When a neutral missing titanium atom (v_Ti) (site 5 of 5) in orthorhombic Ti7WCu8 [Amm2] (periodic cell with 32 atoms) is calculated with OFR2, the density of states within about 0.4 eV of the Fermi level is 0.629 states/eV per atom.

We ran DFT-r2SCAN on niobium on the silicon site (Nb_Si) in tetragonal FeSi2 [P4/mmm] (1 out of 16) and found that its density of states within about 0.4 eV of the Fermi level is 0.437 states/eV per atom.

We ran DFT-HSE06 on monoclinic Ta2NbW5 [P2/m] and found that its density of states within about 0.4 eV of the Fermi level is 0.507 states/eV per atom.

When aluminum on the vanadium site (Al_V) in 1T-VS2 (25% Al substitution) is calculated with LDA (VWN), the density of states within about 0.4 eV of the Fermi level is 0.683 states/eV per atom, the spin polarisation near the Fermi level is 17.83 %, the net spin moment of the cell is 0.869 μB and the largest spin moment on one atom is 0.299 μB.

We ran DFT-PBEsol on La4B2N5 [C2/m] and found that its density of states within about 0.4 eV of the Fermi level is 0.142 states/eV per atom.

We ran DFT (LDA) on Pt4S2Se3Te3 [Cm] and found that its density of states within about 0.4 eV of the Fermi level is 0.349 states/eV per atom.

We ran DFT-r2SCAN on silicon on the germanium site (Si_Ge) in tetragonal TiCu2Ge [P4/mmm] (25% Si substitution) and found that its density of states within about 0.4 eV of the Fermi level is 0.538 states/eV per atom.

We ran DFT-PBEsol on a neutral P vacancy (4-fold site) in Ca2Pt7ZnP3 [I-4m2] (26-atom cell) and found that its density of states within about 0.4 eV of the Fermi level is 0.347 states/eV per atom.

When molybdenum on the titanium site (Mo_Ti) (3-fold site) in rhombohedral Hf4Ti4C5 [R3m] (6.25% Mo substitution) is calculated with DFT-r2SCAN (remark: doubtful: the average over energy may be far from the value at the Fermi level itself, and can even change the other way), the density of states within about 0.4 eV of the Fermi level is 0.399 states/eV per atom.

When orthorhombic Ir3Zn2Ga [Cmmm] is calculated with DFT-r2SCAN, the density of states within about 0.4 eV of the Fermi level is 0.411 states/eV per atom.

We ran DFT-PBEsol on Sr3ZrAl2O9 [P-3m1] and found that its density of states within about 0.4 eV of the Fermi level is 0.565 states/eV per atom.

When a neutral missing nickel atom (v_Ni) in hexagonal TiNiSi [P-62m] (periodic cell with 27 atoms) is calculated with HSEsol, the density of states within about 0.4 eV of the Fermi level is 0.406 states/eV per atom.

We ran DFT-r2SCAN on tetragonal Mg4Co [I4/m] and found that its density of states within about 0.4 eV of the Fermi level is 0.436 states/eV per atom.

We ran DFT-r2SCAN on V5Ga3 [Fmmm] and found that its density of states within about 0.4 eV of the Fermi level is 0.609 states/eV per atom.

We ran DFT (LDA) on blue gold (AuIn2) and found that its density of states within about 0.4 eV of the Fermi level is 0.316 states/eV per atom.

When orthorhombic Mo3CP [Cmcm] is calculated with DFT-PBEsol, the density of states within about 0.4 eV of the Fermi level is 0.686 states/eV per atom and the highest zone-centre vibration of the computed cell is 700.1 cm⁻¹.

We ran DFT-PBEsol on silicon on the aluminum site (Si_Al) (next to 6 Al, 2 Co, 2 Ir and 4 Ni) in orthorhombic IrCoNi4Al6 [Fmm2] (1 out of 12) (remark: doubtful: it relaxed to a cell whose proportions differ from the given one's by over 8%) and found that its density of states within about 0.4 eV of the Fermi level is 0.485 states/eV per atom.

When a neutral missing calcium atom (v_Ca) in tetragonal CaScGa [P4/nmm] (periodic cell with 24 atoms) is calculated with r²SCAN+SOC, the density of states within about 0.4 eV of the Fermi level is 0.770 states/eV per atom.

When neutral interstitial sulfur (S_i) in cubic Sc6ZrS8 [Fm-3m] (periodic cell with 30 atoms) is calculated with MS0, the density of states within about 0.4 eV of the Fermi level is 0.414 states/eV per atom.

We ran DFT-PBEsol on rhombohedral Au5Sn [R32] and found that its density of states within about 0.4 eV of the Fermi level is 0.281 states/eV per atom.

When In substituting for Si in Y6Si2SbTe3 [P-1] (1 in 6) is calculated with DFT-HSE06, the density of states within about 0.4 eV of the Fermi level is 0.204 states/eV per atom.

When a neutral hafnium-on-titanium antisite defect (Hf_Ti) (site 1 of 3) in orthorhombic Ti3Hf2C2N3 [Imm2] (periodic cell with 50 atoms) is calculated with DFT-r2SCAN, the density of states within about 0.4 eV of the Fermi level is 0.327 states/eV per atom.

We ran DFT-PBEsol on a neutral missing magnesium atom (v_Mg) (13-fold site) in hexagonal Mg6CuGa2 [P-62m] (periodic cell with 27 atoms) and found that its density of states within about 0.4 eV of the Fermi level is 0.357 states/eV per atom.

We ran r²SCAN+rVV10 on a neutral missing cobalt atom (v_Co) (site 3 of 3) in orthorhombic Co5Ge [Cmmm] (periodic cell with 36 atoms) and found that its density of states within about 0.4 eV of the Fermi level is 0.722 states/eV per atom, its spin polarisation near the Fermi level is -55.01 %, its net spin moment of the cell is 49.6 μB and its largest spin moment on one atom is 1.867 μB.